With ωB97X-D3(BJ), we obtain for the gas-phase insertion reaction of SiH2 with Si(CH3)4 giving CH3SiH2Si(CH3)2CH3 a Hirshfeld charge on the less positive Si at the reaction site in the product of 0.21 e and a Hirshfeld charge on the more positive Si at the reaction site in the product of 0.29 e.